Calculations on a zinc-blende AlP(110) slab (slab thickness = 13.6 Å) with DFT (PBE) yield a surface formation energy of 0.89 J/m2.
With PET-MAD-S 1.6 (machine-learned potential), we obtain for rock-salt HfC a volume of 12.5 Å³ per atom.
With MACE-MPA-0 (machine-learned potential), we obtain for Sc₅InN₆ [Cmmm, orthorhombic] a GH of 143.9 GPa and a Young's modulus (Voigt–Reuss–Hill average) of 343.6 GPa.
With HSE06@PBE, we obtain for the point defect P_{As} (next to 3 Al and 1 Ga) in CuPt-ordered Ga₀.₅Al₀.₅As (on 1 of 14 sublattice sites) a theoretical largest spacing between adjacent energy levels near the Fermi level of 2.010 eV and a theoretical E_LUMO − E_HOMO of 2.010 eV.
Calculations on RbLaS2 [R-3m] with PET-MAD-S 1.6 (machine-learned potential) yield a formation energy of -2.24 eV atom⁻¹.
Calculations on the point defect P_{As} (site 4 of 6) in In₅AlAs₆ [P1, triclinic] (on 1 of 12 sublattice sites) with r2SCAN+SOC (remark: doubtful: it includes the strain energy of another functional's geometry) yield a substitutional energy of 0.02 eV.
Calculations on Na₃LiNb₄O₁₂ [C2, monoclinic] with DFT (PBEsol) yield a formation energy of -2.53 eV atom⁻¹.
With DFT-LDA, we obtain for NbPSe [Immm, orthorhombic] (remark: doubtful: it includes the strain energy of another functional's geometry) a formation energy of -0.83 eV atom⁻¹.
Calculations on the (001) surface of SnGeO4 [P-421m] (12.2 Å film) with DFT (PBEsol) yield a nearest-neighbor distance averaged over all atoms of 1.933 Å, a vertical distance between the film's topmost and bottommost nuclei of 10.84 Å and a shortest interatomic distance of 1.872 Å.
With DFT (PBE), we obtain for SnGe₄CSi₁₄ [P1, triclinic] a compression modulus of 84 GPa.
With SevenNet-0 (machine-learned potential), we obtain for ordered AlP₀.₂As₀.₈ [I4̄, tetragonal] a frequency of the lowest Γ-point optical mode (negative values denote imaginary frequencies) of 117.1 cm-1.
With PBEsol+D3(BJ), we obtain for the neutral point defect v_{Ag} in chalcopyrite AgGaS₂ (relative to the pure elements, supercell of 32 atoms) (remark: doubtful: it includes the strain energy of another functional's geometry) a defect formation enthalpy ΔHf of 1.25 eV.
Calculations on a NbGe₂(001) slab [I4/mmm, tetragonal] (slab thickness = 4.2 Å) with DFT (PBE) (remark: doubtful: it includes the strain energy of another functional's geometry) yield a surface formation energy of 1.17 J/m2.
Calculations on the point defect Ti_{Zr} in ZrBr₃ [P6₃/mcm, hexagonal] (on 1 of 6 sublattice sites) with DFT-LDA yield a total spin magnetic moment of the cell of 0.724 μ_B and a maximum atom-resolved spin moment of 0.592 μ_B.
With PBE0@PBE, we obtain for the (112̄0) face of alpha-alane (AlH₃) (slab thickness = 11.2 Å) an EA of 4.18 eV.
Calculations on Sc₅N₄P [R3̄m, rhombohedral] with DFT (PBE) yield an average DOS within approximately ±0.4 eV of the Fermi level of 0.173 states/eV per atom.
Calculations on Cu substituting for Pd in PdSe2 [Pa-3] (25% Cu) with DFT (PBE) yield an average DOS within approximately ±0.4 eV of the Fermi level of 0.571 states/eV per atom.
Calculations on an ordered Ge₀.₇₅Si₀.₂₅(101̄1) slab [R3̄m, rhombohedral] (3.4 Å slab, dangling bonds saturated with H) with DFT (PBEsol) yield a centre-to-centre vertical distance between the film's highest and lowest atoms other than hydrogen of 2.722 Å and a closest contact distance among atoms other than hydrogen of 2.363 Å.
Calculations on the point defect Zr_{Ta} in TaVO₅ [Pnma, orthorhombic] (on 1 of 4 sublattice sites) with HSE06 hybrid DFT yield a theoretical largest spacing between adjacent energy levels near the Fermi level of 2.164 eV, a theoretical E_LUMO − E_HOMO of 0.000 eV and a maximum atom-resolved spin moment of 0.241 μ_B.
Calculations on GaAlNP [P3m1, trigonal] with DFT (PBEsol) yield an a of 3.494 Å, a c lattice constant of 11.50 Å, a ρ of 3.871 g cm⁻³, a nearest-neighbor distance averaged over all atoms of 2.064 Å and a shortest interatomic distance of 1.900 Å.
Calculations on a Cu₂InScO₄(112̄0) slab [P3̄m1, trigonal] (slab thickness = 8.1 Å) with HSE06 hybrid DFT yield a theoretical bandgap energy of 1.72 eV.
Calculations on a two-dimensional (2D) nanosheet of In₄TeSeS₂ [Pm, monoclinic] (layer count 1) with HSE06@PBE (remark: doubtful) yield a valence band maximum below the vacuum level of 6.01 eV.
Calculations on the point defect In_{Pb} in Ag₅Pb₂O₆ [P3̄1m, trigonal] (on 1 of 4 sublattice sites) with DFT (PBEsol) yield an average DOS within approximately ±0.4 eV of the Fermi level of 0.078 states/eV per atom.
Calculations on Sn substituting for As in SrAuAs [Cmcm] (under +3% of biaxial strain in the (10-10) plane (on the ordered crystal's own axes), 1 in 8) with PBEsol+D3(BJ) yield a theoretical E_LUMO − E_HOMO of 0.000 eV.